La3AgN in Pnma by DFT-r2SCAN => density ρ 6.85 g/cm^3, energy above the lowest-energy combination of other phases -23 meV atom⁻¹, cohesive energy Ec 4.65 eV/atom, total DOS at the Fermi energy 0.63 per eV per atom